Computed values

Si, point defect Co_i, charge +1, spin 1, about Td symmetry, nucleus: Si with 4 Si at 2.35 to 2.36 Å, 4.52 Å from the atom with the most spin, mean of 12 alike by DFT-HSE06 (remark: the isotropic part lacks core polarization) → ²⁹Si principal hyperfine coupling constant (smallest in magnitude) -3.07 MHz, ²⁹Si hyperfine parameter A2 (principal values ordered by magnitude) -3.20 MHz, silicon-29 hyperfine interaction along the principal axis of strongest coupling -4.62 MHz
TiN/o-Hf0.5Zr0.5O2/TiN stack in short circuit ((001)-oriented Pca2_1 film, Ti-terminated (111) electrodes), 8 cation planes thick, ordered alloy, at -1% biaxial strain, rock-salt TiN strained to fit the film, abrupt single-domain model, polarization counted from cubic fluorite, at the interface that the polarization points toward by r2SCAN+rVV10 (remark: not checked against measurements) → areal density of contacts between hafnium in the film and titanium in the electrode 14.2 per nm², d_min(Hf_film–Ti_electrode) 2.84 angstrom, average Hf–Ti contact length (Hf in the film, Ti in the electrode) 3.34 angstrom
a-Si3N4 with 4.3 NH2/nm² and 4.3 NH/nm², reaction N-H* + SnCl4 → N-SnCl3* + HCl, 1.16 nm² surface unit cell, gas-phase pressure of 10 Pa by transition-state theory on ωB97M-V//r2SCAN+rVV10 (remark: r2SCAN+rVV10 missed its lab check on sticking probabilities; its edge-sharing tetrahedra may be unusually reactive; one patch of a glass that a learned potential made; the saddle may be that of another motion; the slab has a lower form) → kB T² d ln k/dT for the reaction from the adsorbed state at 250 °C 0.66 eV, base-10 logarithm of the unimolecular rate constant from the adsorbed state in s⁻¹ at 250 °C 7.1, decadic logarithm of the reverse reaction rate constant, k in s⁻¹, at 250 °C 13.0, log10 of the reaction probability per surface collision at 250 °C 0.0
beta-Ga2O3 in C2/m, Hf on Ga's site, octahedral Ga site, charge +1, no free-carrier scattering, 1e20 defects/cm³, averaged over directions by r2SCAN + T-matrix and Boltzmann transport (remark: this method missed its lab check on dopants that give free carriers; the defect's scattering is probably a little low) → lattice thermal conductivity (LTC) at T = 200 K 22.2 W/mK, lattice thermal conductivity (LTC) at T = 400 K 11.1 W/mK, lattice thermal conductivity (LTC) at T = 600 K 7.58 W/mK